First-principles data

one zirconium adatom on unsupported graphene with a 555–777 reconstructed divacancy was studied in RPBE on r2SCAN+rVV10 geometries (remark: the same calculation in r2SCAN+rVV10 missed its lab check), where its energy relative to the free atom (at the transition state for passing through) equals 0.49 eV and its energy relative to an adatom on the pristine sheet (at the transition state for passing through) equals 1.88 eV. Within HSE06+rVV10 on r2SCAN+rVV10 geometries, one Mn atom on a free-standing graphene membrane with a H-terminated nanopore made by removing one six-membered ring, with 6 rim atoms bearing one H each (remark: the same calculation in r2SCAN+rVV10 missed its lab check; the highest hop lies on one face, not in the crossing) is found to have an energy relative to the free atom (at the transition state for passing through) of 1.31 eV and an energy relative to an adatom on the pristine sheet (at the transition state for passing through) of 1.35 eV. Within RPBE-D3(0) on r2SCAN+rVV10 geometries, a single C atom on free-standing graphene with a divacancy whose 4 edge carbons are substituted by N (remark: r2SCAN+rVV10 missed the one such barrier measured; changing places with one of the sheet's atoms may be far easier; partly strain, at r2SCAN+rVV10's lattice constant) is found to have an energy relative to the free atom (at the transition state for passing through) of -5.04 eV and an energy relative to an adatom on the pristine sheet (at the transition state for passing through) of -3.91 eV. Within rev-vdW-DF2 on r2SCAN+rVV10 geometries, one Br atom on free-standing graphene with a divacancy whose 4 rim atoms are replaced by N and O in turn (remark: r2SCAN+rVV10 missed the one such barrier measured; bonds of the sheet break open; partly strain, at r2SCAN+rVV10's lattice constant) is found to have an energy relative to the free atom (at the transition state for passing through) of 1.83 eV, an energy relative to ½ Br2 (at the transition state for passing through) of 3.06 eV and an energy relative to an adatom on the pristine sheet (at the transition state for passing through) of 2.69 eV. Within r2SCAN+rVV10, individual Cs atom on a free-standing 1H-WSe2 membrane with a defect cut from its upper face by removing one W and three Se atoms bonded to it (remark: this method missed its lab check; the saddle is unconfirmed) is found to have an energy relative to the free atom (at the transition state for passing through) of 1.31 eV, an energy relative to bulk Cs (at the transition state for passing through) of 2.09 eV and an energy relative to an adatom on the pristine sheet (at the transition state for passing through) of 2.77 eV. Within r2SCAN+rVV10, single N atom + free-standing monolayer h-BN with a 6-atom, one-ring pore and 6 rim atoms each terminated by one H (remark: r2SCAN+rVV10 missed the one such barrier measured; changing places with one of the sheet's atoms may be far easier) is found to have an energy relative to the free atom (at the transition state for passing through) of 0.56 eV, an energy relative to ½ N2 (at the transition state for passing through) of 5.34 eV and an energy relative to an adatom on the pristine sheet (at the transition state for passing through) of 0.74 eV. Within r2SCAN+rVV10, single O atom on free-standing 1L h-BN with a one-ring hexavacancy (remark: not checked against measurements; roughly relaxed, and needn't be a minimum or a saddle) is found to have an energy relative to the free atom (held at the neck of the widest channel) of -0.58 eV.